Calculated properties

Crystal  Case  Theory  Quadrupole coupling eQVzz/h of ³³S [MHz]  Net spin on the atom (in its Voronoi cell) [electrons]
cubic diamond (C)  Be(C)–S(C) pair, charge -1, spin 1/2, about Cs symmetry, nucleus: S with 3 C at 1.70 to 1.78 Å and 1 Be at 1.76 Å, part of the defect and with the most spin  DD-PBE0 on HSE06 geometries  24.9  0.269